DFT results

## YZnPS, As substituting for S in a sheet, 1 in 8
r2SCAN+D3(BJ)-ATM results
remark: doubtful
electron affinity: 5.94 eV

## TiPo (P63/mmc)
r2SCAN+D3(BJ)+SOC results
remark: doubtful: it includes the strain energy of another functional's geometry
energy of formation: -0.13 eV/atom

## (110)-oriented CaS2Y surface (P4/mmm), 11.0 Å thick film
PBEsol results
density of states within about 0.2 eV of the Fermi level: 0.281 states/eV per atom

## AlCo3Ga2 (P4/mmm), neutral O interstitial, 24 atoms per supercell
PBEsol results
density of states within about 0.4 eV of the Fermi level: 0.581 states/eV per atom

## LaYO4 (Cm)
MACE-MPA-0 (machine-learned potential) results
remark: without LO-TO splitting
top optical phonon: 859 cm-1

## Cu2LuO2ScSe2 (P4mm)
HSE06 results
theoretical band gap: 2.31 eV

## SrMnGe (P4/nmm), (100) surface, 6.0 Å film
HSE06 results
remark: doubtful
work function: 2.72 eV

## Al6Y (P4/nbm)
HSE06 results
density of states within about 0.4 eV of the Fermi level: 0.217 states/eV per atom

## Ag3Cd2Mg4Y3 (Imm2)
r2SCAN results
energy of formation: -0.22 eV/atom

## In4TeSe2S (Pm)
rev-vdW-DF2 results
remark: doubtful: the gap is so narrow that the bands may be inverted
hole mass (harmonic mean over directions): 0.102 m_e

## Cd3ZnTe4 (I-42m)
Stillinger-Weber (force field) results
bulk modulus: 45 GPa

## Ba2Mg4SbSn3 (P-4m2), neutral Sn self-interstitial, 40 atoms per supercell
r2SCAN results
largest shift of a host atom: 0.631 Å